DFT results

compound; case; theory; remark; closest bonding distance of adsorbate N to surface Ta [angstrom]
trisilylamine adsorbed on bare cubic TaN(100), distorted; not dissociated, surface concentration 0.65E14 cm-2; rev-vdW-DF2; "the thin slab distorts; the surface is metastable, as it has a lower form; at best metastable, as a reacted form is lower in r2SCAN+rVV10; a bond of the surface opens"; 2.31